First-principles data

RPA on RPBE's orbitals, for r2SCAN+rVV10's lowest face gives rock-salt BaO (space group Fm-3m) a γ_RPA of 0.46 J m⁻².
RPA on RPBE's orbitals, for r2SCAN's lowest face predicts that B2 GaIr has a γ_RPA of 1.50 J m⁻².
RPA on RPBE's orbitals, for r2SCAN+rVV10's lowest face gives rhombohedral PaThC2 (space group R-3m) a γ_RPA of 1.49 J m⁻².
RPA on RPBE's orbitals, for r2SCAN's lowest face predicts that orthorhombic AlNb (space group Cmmm) has a γ_RPA of 2.02 J m⁻².
RPA on RPBE's orbitals, for r2SCAN's lowest face predicts that stishovite (silicon(IV) oxide) (space group P42/mnm) has a γ_RPA of 1.37 J m⁻².
RPA on RPBE's orbitals, for r2SCAN's lowest face predicts that tetragonal BiNb3 (space group P4/nmm) has a γ_RPA of 0.25 J m⁻².
RPA on RPBE's orbitals, for r2SCAN's lowest face predicts that rhombohedral Al4Pd3Ge (space group R3m) has a γ_RPA of 1.24 J m⁻².
RPA on RPBE's orbitals, for r2SCAN's lowest face gives tetragonal AlCuPd2 (space group I4/mmm) a γ_RPA of 1.82 J m⁻².
RPA on RPBE's orbitals, for r2SCAN+rVV10's lowest face predicts that InAlO2 (space group R-3m) has a γ_RPA of 0.71 J m⁻².
RPA on RPBE's orbitals, for r2SCAN+rVV10's lowest face predicts that tetragonal WTaN (space group P4/nmm) has a γ_RPA of 1.86 J m⁻².
RPA on RPBE's orbitals, for r2SCAN's lowest face predicts that WB2 (space group R-3m) has a γ_RPA of 3.21 J m⁻².
RPA on RPBE's orbitals, for r2SCAN's lowest face gives Heusler AlVFe2 a γ_RPA of 3.08 J m⁻².